Calculated properties

When TaVO2F6 (Amm2, No. 38) is calculated with r2SCAN+rVV10, the E_f is -3.17 eV/atom.

When Li2MgSn6B16N16Se14 (P3, No. 143) is calculated with r2SCAN+rVV10, the E_f is -1.07 eV/atom.

When Ta7AlC8 (Fm-3m, No. 225) is calculated with r2SCAN meta-GGA, the mean specific surface energy of the Wulff polyhedron is 1.64 J/m^2, the area fraction of the dominant facet family in the Wulff shape is 100 %, the flatness of the minimum-surface-energy crystal shape is 1, the elongation of the equilibrium crystal shape is 1 and the energy of formation of a 5 nm nanocrystal is -0.406 eV/atom.

We ran r2SCAN+rVV10 on the (331) facet of Ru2ZnSn (Fm-3m, No. 225) and found that its surface energy is 2.18 J/m^2.

We ran r2SCAN meta-GGA on the (021) surface of AcNiC2 (Cc) (no spin) and found that its surface energy is 0.84 J/m^2.

When the (10-12) facet of HgHf2Zr2N3 (P63/mmc, No. 194) is calculated with r2SCAN meta-GGA, the WF is 3.07 eV.

We ran r2SCAN+rVV10 on the (211) facet of MgIr (Pm-3m, No. 221) and found that its surface energy is 2.12 J/m^2.

When V3Si2O8 (P21/c, No. 14) is calculated with HSE06 hybrid DFT, the calculated band gap is 1.71 eV.

We ran r2SCAN meta-GGA on the (10-14) facet of Sr7Nb2O12 (R-3, No. 148) and found that its surface energy is 0.96 J/m^2.

We ran RPBE on Mo2Co3Si Laves phase and found that its DFT (RPBE) adsorption energy for N* is -1.42 eV.

When the (100) surface of In2O3 (Pbcn) is calculated with r2SCAN meta-GGA, the surface energy is 1.28 J/m^2.

When KNaTaNbO6 (P42mc, No. 105) is calculated with r2SCAN meta-GGA, the volumetric mass density is 5.69 g/cm^3, the energy relative to competing phases is 18 meV atom⁻¹ and the cohesive energy Ec is 6.16 eV/atom.